Ni substituting for Fe (site 2 of 2) in Fe6PtPd in P4/mmm (1 in 24) was studied in GGA-PBEsol, where its density of states within about 0.4 eV of the Fermi energy equals 1.089 states/eV per atom, its spin polarisation near the Fermi level equals -40.35 %, its net μ_spin per cell equals 64.39 μB and its highest spin moment of any atom equals 2.700 μB.
A (11-20)-oriented surface of ZrSiC2 in P3m1 (8.3 Å thick film) was studied in r2SCAN+SOC, where its work function φ equals 3.98 eV.
VMn7N2 in P4/mmm was studied in MACE-MPA-0 (machine-learned potential), where its elastic constant C44 equals 78.73 GPa.
Within r²SCAN, C substituting for N in wurtzite InN in P63mc (25% C) is found to have a computed energy of the lowest unoccupied state relative to the highest occupied state of 0.000 eV.
In the lab, bulk GeO2 (rutile, P42/mnm) shows a band gap of 4.68 eV. A (1 0 0)-oriented surface of rutile GeO2 in P42/mnm (13.3 Å thick film) was studied in DFT-LDA, where its computed lowest direct band-gap energy E_dir equals 1.724 eV.
Within GGA-PBE, a (1 1 1)-oriented surface of WCo3 in Pm-3m (4.1 Å thick film) is found to have an E_surf of 2.49 J/m².
LuNi2B2C in I4/mmm was studied in r²SCAN, where its density of states within about 0.4 eV of the Fermi energy equals 0.367 states/eV per atom.
Within GGA-PBEsol, a thin film exposing the (010) face of BaSrMg2 (approximately 8 Å thick, indexed in the ordered unit cell, with La on the outermost Ba sites) is found to have a work function φ of 2.55 eV.
A neutral N vacancy in Hf3CN2 in P-3m1 (24-atom cell, from the pure elements) was studied in r²SCAN (remark: doubtful), where its E_form equals 3.89 eV.
Within PBE+D3(BJ), an ultrathin sheet of Sb2Se2Te in R-3m (number of layers: 1) is found to have an energy of cleavage of 0.43 J/m².
Within GGA-PBEsol, the neutral vacancy (V_Si) (site 2 of 2) in R8 Si ((0001)-oriented, in-plane biaxial strain of -1%, supercell size 32 atoms) is found to have an average outward relaxation of the first-neighbor shell around the defect of -0.004 Å and a max. displacement of host atoms of 0.740 Å.
Mg2CdZn3O6 in Pmmm was studied in GGA-PBEsol (remark: doubtful: the cell and its end members may not have kept one structure), where its energy relative to the composition-weighted average of MgZnO2 and CdZnO2 in their Pmmm forms equals 31.81 meV per atom.